Na2SnSe3 (P21/c) was studied in HSE06+D3, where its volume per atom equals 25.5 A^3/atom.